Calculated properties

Na2MnH6 in Fm-3m, cubic by LDA → net spin moment 0.33 μB/atom
Mn3Sn, (10-10) slab, about 9 Å thick by HSE06 → net spin moment 2.72 μB/atom
Cs2IrCl4Br2(101) in I4/mmm, tetragonal, 11.9 Å film by r²SCAN → net spin moment 0.11 μB/atom
ZrFeSb in P63mc, (11-20) surface, 6.5 Å film by HSE06 → net spin moment 0.66 μB/atom